Calculations on the (11-20) surface of Pt2AgB in R3m (7.6 Å film) with PET-MAD-S 1.6 (machine-learned potential) yield a surface energy of 1.36 J/m2.
With vdW-DF2, we obtain for the (010) surface of Sc3Cu in Immm (9.5 Å film) (remark: doubtful: it includes the strain energy of another functional's geometry) a surface energy of 1.01 J/m2.
Calculations on a (100)-oriented VRh2Ga surface in I4/mmm (5.9 Å thick film) with SOGGA (remark: doubtful: it includes the strain energy of another functional's geometry) yield a surface energy of 2.65 J/m2.
Calculations on a (11-20)-oriented In4P2AsSb surface in P3m1 (6.4 Å thick film) with r2SCAN+SOC (remark: doubtful: it includes the strain energy of another functional's geometry) yield a surface energy of 0.52 J/m2.
With r2SCAN+rVV10, we obtain for the (110) surface of ZrW2MoN2 in P4mm (8.5 Å film) a surface energy of 2.25 J/m2.
With MACE-MPA-0 (machine-learned potential), we obtain for a (110)-oriented NiBi2 surface in Pa-3 (6.9 Å thick film) a surface energy of 0.38 J/m2.
Calculations on a (110)-oriented Ti4NiZn surface in P4/mmm (8.4 Å thick film) with HSE06 (remark: doubtful: it includes the strain energy of another functional's geometry) yield a surface energy of 1.83 J/m2.
With r2SCAN+SOC, we obtain for the (11-20) surface of PtPd in P-6m2 (9.5 Å film) (remark: doubtful: it includes the strain energy of another functional's geometry) a surface energy of 1.91 J/m2.
With r2SCAN, we obtain for a (11-20)-oriented YInSe2 surface in R3m (6.1 Å thick film) a surface energy of 0.58 J/m2.
Calculations on a (110)-oriented HgGeSb2 surface in I-42d (9.0 Å thick film) with LDA (remark: doubtful: it includes the strain energy of another functional's geometry) yield a surface energy of 0.56 J/m2.
Calculations on the (110) surface of MgRhPdZn in F-43m (4.3 Å film) with r2SCAN+SOC yield a surface energy of 1.52 J/m2.
With HISS, we obtain for a (11-20)-oriented Sr2P surface in R-3m (8.9 Å thick film) (remark: doubtful: it includes the strain energy of another functional's geometry) a surface energy of 0.60 J/m2.
Calculations on the (10-10) surface of Ti2FeAl3 in P63/mmc (13.1 Å film) with r2SCAN (remark: doubtful: it includes the strain energy of another functional's geometry) yield a surface energy of 1.71 J/m2.
With HSE06, we obtain for the (110) surface of Ta2Mo3 in P4/mmm (9.0 Å film) (remark: doubtful: it includes the strain energy of another functional's geometry) a surface energy of 3.06 J/m2.
With PBEsol, we obtain for a (001)-oriented Ba2CuO4 surface in I4/mmm (6.4 Å thick film) a surface energy of 0.37 J/m2.
Calculations on a (10-10)-oriented Ru2RhAl3 surface in P-3m1 (14.6 Å thick film) with PBEsol yield a surface energy of 2.92 J/m2.